Task: estimate the r2SCAN meta-GGA result for Sc8AlInBi2N4 in Imm2.
Answer: volume 17.2 Å³ per atom

Task: estimate the PET-OMat-S (machine-learned potential) result for a copper substitutional on iridium (Cu_Ir) (site 3 of 3) in Ca2Ir5B4 in Fmmm (1/15 substitution).
Answer: substitution energy 1.92 eV

Task: estimate the DFT (PBEsol) result for a sheet of Hf2S3Se.
Answer: ionization energy 5.92 eV

Q: What does HSE06 hybrid DFT give for a titanium substitutional on zirconium (Ti_Zr) in Sc3ZrGe2C2 in P3m1 (1/4 substitution)?
A: The density of states within about 0.4 eV of the Fermi level is 0.217 states/eV per atom.